Computed values

At the GGA-PBEsol level, phosphorus incorporated on the sulfur sublattice (site 2 of 3) in enargite-type Cu3SbS4 (1 in 16) shows a N(E) within ~0.4 eV of EF of 0.346 states/eV per atom.
According to BEEF-vdW, a neutral S vacancy (next to 3 W) in TaWS2Se2 (R3m) (24-atom cell) has a N(E) within ~0.4 eV of EF of 0.406 states/eV per atom.
According to TM, a neutral gold-site vacancy (site 3 of 3) in tetragonal La2Au4GaSi3 (P-4m2, no. 115) (30-atom cell) has a N(E) within ~0.4 eV of EF of 0.403 states/eV per atom.
According to r2SCAN+SOC, CaPtP (P-6m2) has a N(E) within ~0.4 eV of EF of 0.398 states/eV per atom.
At the r²SCAN level, Ca3Cu2Ni2As4 (P-3m1) shows a N(E) within ~0.4 eV of EF of 0.366 states/eV per atom.
At the GGA-PBEsol level, orthorhombic AgInSbS4 (Imma, no. 74) shows a N(E) within ~0.4 eV of EF of 0.310 states/eV per atom.
At the mBEEF level, trigonal AgAl (P3m1, no. 156) shows a N(E) within ~0.4 eV of EF of 0.278 states/eV per atom.
At the HSE level, Tl substituting for In in Sc3InC (R-3m) (1 in 7) (remark: doubtful: the average over energy may be far from the value at the Fermi level itself, and can even change the other way) shows a N(E) within ~0.4 eV of EF of 0.116 states/eV per atom.
According to GGA-PBEsol, fluorine incorporated on the oxygen sublattice in monoclinic Nb6O (C2/m, no. 12) (1 in 4) has a N(E) within ~0.4 eV of EF of 0.715 states/eV per atom.
According to r2SCAN+SOC, Br substituting for P (next to 3 Hf and 3 Zr) in HfZr3Sb2P2 (P3m1) (1 in 8) has a N(E) within ~0.4 eV of EF of 0.294 states/eV per atom.
At the BEEF-vdW level, tetragonal Ag2Zn2Sn (P4/mbm, no. 127) shows a N(E) within ~0.4 eV of EF of 0.304 states/eV per atom.
At the GGA-PBEsol level, half-Heusler MgCuSb shows a N(E) within ~0.4 eV of EF of 0.141 states/eV per atom.